Simulation summary

Ca₉Ge₃O₂ in P3̄m1, #164
functional: r2SCAN
magnetic moment per atom: 0.00 μB/atom